DFT results

* Mg2ZnO3 in Immm, #71: r2SCAN+D3(BJ) E_form -2.55 eV/atom